Computed values

[hybrid DFT (HSE06)] Hf2SiGeO8 (space group I-4m2, #119): heat of formation = -2.98 eV atom⁻¹
[hybrid DFT (HSE06)] yttrium scandium indium nitride (Y2ScInN4) (space group Cmmm, #65): heat of formation = -1.37 eV atom⁻¹
[DFT (r2SCAN)] SrBi2O6 (space group P-31m), at 9 GPa: change in cell volume = -9.416 %
[hybrid DFT (HSE06)] AgIn2PSe2 (space group I-4m2, #119), -0.5% (001) biaxial strain: computed energy band gap = 0.87 eV
[DFT (PBEsol)] zirconium platinum palladium silicide (Zr2PtPdSi2) (space group P-6m2, #187): C33 = 123.2 GPa, C44 = 65.77 GPa, Drude ħω_p (rms average over x, y and z) = 2.939 eV, intraband plasma energy for polarisation parallel to the basal plane = 2.859 eV, ħω_p,c = 3.094 eV, bulk resistivity × MFP, directional mean = 19.02 10⁻¹⁶ Ω m²
[hybrid DFT (HSE06)] Sc4AgAl3 intermetallic (space group I4/mmm, #139): average DOS within approximately ±0.2 eV of the Fermi level = 0.435 states/eV per atom, Hill shear modulus = 38.33 GPa, E_Hill = 99.56 GPa, C11 = 161.6 GPa, C12 = 8.15 GPa, C13 = 77.64 GPa
[vdW-DF-cx] CsMg4PAs2 (space group P4/mmm, #123), pressurized to 4.5 GPa: lowest optical phonon frequency at Γ (imaginary shown as negative) = 78.05 cm⁻¹
[DFT (r2SCAN)] Cu3AsTe2Se2 (space group C2, #5), +3% [001] uniaxial strain, lateral dimensions fixed: lowest optical phonon frequency at Γ (imaginary shown as negative) = 60.06 cm⁻¹
[DFT (PBEsol)] zirconium carbide (Zr4C5) (space group I4/m, #87): average volume per atom = 14.0 Å³ per atom
[DFT (LDA)] Be4SeO3 (space group P-43m, #215): average volume per atom = 8.9 Å³ per atom
[DFT (PBEsol)] RuCu intermetallic (space group Pmma, #51): heat of formation = 0.29 eV atom⁻¹
[DFT (PBEsol)] SnSi3 (space group P-4m2) (remark: doubtful: the gap is so narrow that the bands may be crossed or inverted): computed energy band gap = 0.10 eV
[revTPSS] magnesium hafnium tin oxide (Mg4HfSnO8) (space group F-43m, #216): average volume per atom = 11.5 Å³ per atom
[PET-OMAD-S (machine-learned potential)] InBPAs (space group Pmm2, #25): lowest optical phonon frequency at Γ (imaginary shown as negative) = 13.40 cm⁻¹
[DFT (PBEsol)] Au4SnSiS6 (space group Cm, #8): lowest optical phonon frequency at Γ (imaginary shown as negative) = 29.32 cm⁻¹
[r2SCAN+rVV10] Cu5ZnSe (space group P4/mmm), on the lattice of Ni5ZnSe: average DOS within approximately ±0.2 eV of the Fermi level = 0.252 states/eV per atom
[DFT (PBEsol)] Cd2La2CuAgP4 (space group Cm, #8): Hill shear modulus = 35.41 GPa, E_Hill = 92.45 GPa, isotropic Poisson ratio (VRH) = 0.305, v_L (polycrystal) = 4.480 km s⁻¹, aggregate shear-wave velocity V_S = 2.372 km s⁻¹
[PBEsol+D3(BJ)] MgHg4S4Se (space group R3m), +1.6% biaxial strain in the (0001) plane, other dimensions held: E_strained − E_unstrained = 5.605 meV atom⁻¹, half-trace of the in-plane stress tensor (compression negative) = 2.181 GPa
[PET-OMat-S (machine-learned potential)] titanium molybdenum nitride (TiMoN) (space group P4/mmm, #123): compression modulus = 244 GPa
[N12] niobium molybdenum aluminum carbide (Nb2MoAlC2) (space group P6_3mc, #186): average DOS within approximately ±0.4 eV of the Fermi level = 0.406 states/eV per atom
[RPA@r2SCAN] Ta2HfSiC4 (space group P3m1, #156): heat of formation = -0.07 eV atom⁻¹
[MS-PBEl] AuZn3 intermetallic (space group Pm-3m, #221), same cell size and shape as AuNi3: average DOS within approximately ±0.2 eV of the Fermi level = 0.178 states/eV per atom, ⟨v_F⟩ = 14.95 10⁵ m/s
[hybrid DFT (HSE06)] indium aluminum gallium oxide (InAlGa2O6) (space group Cm, #8): density = 5.669 g/cc, nearest-neighbor distance averaged over all atoms = 1.876 Å, lattice parameter a = 12.43 Å, b lattice parameter = 3.091 Å, cell length c = 5.913 Å, interaxial angle β in the conventional cell = 103.3 degrees
[BEEF-vdW] Ra2YPO6 (space group Fm-3m, #225) (remark: without LO-TO splitting): top zone-centre optical mode = 669 cm⁻¹
[DFT (PBEsol)] stannite Cu2ZnSiTe4, +0.75% axial strain in the [110] direction (remark: doubtful: the gap is so narrow that the bands may be crossed or inverted): computed smallest direct gap = 0.222 eV [observed: unstrained Cu2ZnSiTe4 (tetragonal, I-42m): band gap = 1.47 eV]
[PET-OMat-S+D3(BJ) (machine-learned potential)] PdO2 (space group P63mc), +1.5% biaxial strain in the (0001) plane: E_strained − E_unstrained = 5.372 meV atom⁻¹, half-trace of the in-plane stress tensor (compression negative) = 4.918 GPa
[hybrid DFT (HSE06)] In4PAsSb2 (space group Pmm2, #25), pressurized to 1.5 GPa: computed energy band gap = 0.46 eV
[DFT (PBEsol)] Ca2EuZn2Ga intermetallic (space group I4/mmm, #139): average volume per atom = 23.8 Å³ per atom
[DFT (PBEsol)] iridium indium boride (Ir2In2B) (space group Immm, #71), pressurized to 1.5 GPa (remark: without LO-TO splitting): top zone-centre optical mode = 634 cm⁻¹
[DFT (PBEsol)] NiRhCu8 intermetallic (space group P2/m, #10): average volume per atom = 11.5 Å³ per atom
[r2SCAN+D4] potassium zinc antimonide (K4ZnSb2) (space group R-3m, #166) (remark: doubtful): direction-averaged hole mass m_h (harmonic mean) = 1.755 m_e
[rVV10] lanthanum yttrium selenide (LaYSe3) (space group Fdd2, #43): effective mass of electrons = 0.52 m_e